Calculations on the reaction C8H17S* + H* → OctSH at a full inhibitor layer of 1-octanethiol (bound by OctSH + OH* → C8H17S* + H2O; 4.2 per nm²) on amorphous HfO2 with 6.7 OH per nm² (1.19 nm² cell) with transition-state theory on HSE06-D3(BJ)//r²SCAN+rVV10 (remark: r2SCAN+rVV10 missed its lab check on layers' densities and losses; one patch of a glass that a learned potential made) yield an Arrhenius parameter E_a for the forward rate constant at 250 °C of 0.54 eV, a log10 of the first-order rate constant of the forward reaction in s⁻¹ at 250 °C of 8.2, a log k_b (base 10, backward reaction, s⁻¹) at 250 °C of 5.3, an E_a,des of the gaseous product at 250 °C (Arrhenius) of 1.33 eV and a base-10 logarithm of the product desorption rate constant in s⁻¹ at 250 °C of 7.2.
With r²SCAN+rVV10, we obtain for the reaction Ru(tmm)(CO)3 → Ru(tmm)(CO)2* + CO (Ru(tmm)(CO)3 = tricarbonyl(trimethylenemethane)ruthenium) on OCH₃-terminated α-cristobalite SiO₂(101) (4.9 OCH₃/nm²) (lateral cell area: 1.63 nm²) a Bader net atomic charge of the reacting O at the saddle point of -1.41 e, a Bader net atomic charge of the reacting Ru at the saddle point of 0.89 e and a Bader net atomic charge of the reacting C at the saddle point of 1.13 e.
Calculations on tricarbonyl(trimethylenemethane)ruthenium adsorbed on a full inhibitor layer of isopropanol (bound by iPrOH → C3H7O* + ½ H2; 5.0 per nm²), less one molecule per cell, on bare TiN(100) surface (lateral cell area: 1.78 nm²) with r²SCAN+rVV10 (remark: not checked against measurements; its electronic state is in doubt) yield a non-dissociative adsorption energy (negative if bound) of -0.58 eV.
Calculations on bis(ethylcyclopentadienyl)ruthenium adsorbed on a full inhibitor layer of butyl(dimethylamino)dimethylsilane (bound by SiMe2(nBu)(NMe2) → SiC8H20N* + ½ H2; 1.9 per nm²), less one molecule per cell, on clean Ru(0001) (in-plane cell area 1.57 nm², pressure of the gas 10 Pa) with transition-state theory on r²SCAN+rVV10 (remark: not checked against measurements; the inhibitors move aside, over an unknown barrier; with estimated vibrations) yield a log10 of the equilibrium site occupancy (fraction of sites) by the intact molecule at 250 °C, neglecting reactions of -2.9.